Compound; Case; Functional; Remark; log10(k/s⁻¹) from the adsorbed state at 250 °C
amorphous Si₃N₄ with 4.3 NH₂ and 4.3 NH per 100 Å² of surface; "reaction Mo(CO)6 → Mo(CO)5* + CO at a full inhibitor layer of acetylacetone (enol) (bound by Hacac + NH2* → C5H7O2* + NH3; 3.4 per nm²), 1.16 nm² cell, gas at 10 Pa"; transition-state theory on optB88-vdW//r2SCAN+rVV10; "not checked against measurements; from a constrained structure, not a true saddle; its edge-sharing tetrahedra may be unusually reactive; one patch of a glass that a learned potential made; the slab has a lower form; with estimated vibrations"; -46.8
bare Ru(0001) surface; "reaction [C4H11O3P]* + Ru(tmm)(CO)3 → [C4H11O3P]Ru(tmm)(CO)2* + CO (Ru(tmm)(CO)3 = tricarbonyl(trimethylenemethane)ruthenium) at a full inhibitor layer of butylphosphonic acid (bound by BuPO3H2 → PC4H10O3* + ½ H2; 5.7 per nm²), less one molecule per cell,, 1.57 nm² cell, gas at 10 Pa"; transition-state theory on optB88-vdW//r2SCAN+rVV10; "not checked against measurements; from a constrained structure, not a true saddle; the reference layer relaxed to a lower form; with estimated vibrations"; -25.7
amorphous SiO₂ with 4.1 OH/nm²; "reaction [C6H4N3]* + HfCp(NMe2)3 → NMe2* + [C6H4N3]Hf(C5H5)(NMe2)2 (HfCp(NMe2)3 = (cyclopentadienyl)tris(dimethylamido)hafnium) at a full inhibitor layer of benzotriazole (bound by benzotriazole + OH* → C6H4N3* + H2O; 2.1 per nm²), 1.45 nm² cell, gas at 10 Pa"; transition-state theory on rev-vdW-DF2//r2SCAN+rVV10; "not checked against measurements; an unconfirmed saddle; one patch of a glass that a learned potential made; the slab has a lower form; with estimated vibrations"; -2.5
bare W(110) surface; "reaction Hf(NEtMe)4 → Hf(NEtMe)3* + NEtMe* (Hf(NEtMe)4 = tetrakis(ethylmethylamido)hafnium) at a full inhibitor layer of butanal (bound by butanal → C4H7O* + ½ H2; 4.0 per nm²), 1.48 nm² cell, gas at 10 Pa"; transition-state theory on rev-vdW-DF2//r2SCAN+rVV10; "not checked against measurements; from a constrained structure, not a true saddle; the inhibitors move aside, over an unknown barrier; with estimated vibrations"; -31.4
amorphous HfO₂ with 6.7 OH/nm²; reaction imidazole → N2C3H3* + H* (by N-H scission), 1.19 nm² cell, gas at 10 Pa; transition-state theory on rev-vdW-DF2//r2SCAN+rVV10; "this method missed its lab check on sticking probabilities; one patch of a glass that a learned potential made; with estimated vibrations"; 7.1
amorphous Al₂O₃ with 7.2 OH/nm²; "reaction AlMe3 → AlMe2* + Me* (AlMe3 = trimethylaluminium) at a full inhibitor layer of bis(dimethylamino)dimethylsilane (bound by SiMe2(NMe2)2 + H* → SiC4H12N* + C2H7N; 1.8 per nm²), 1.11 nm² cell, gas at 10 Pa"; transition-state theory on optB88-vdW//r2SCAN+rVV10; "not checked against measurements; from a constrained structure, not a true saddle; one patch of a glass that a learned potential made; the slab has a lower form; the true top may be higher; with estimated vibrations"; -1.2